First-principles data

Within r2SCAN meta-GGA, the (001) surface of La2IrAgZn (P21/m) (ending in LaAgZn over Ir) is found to have a direction-averaged surface stress (tensile positive) of 0.0 N/m.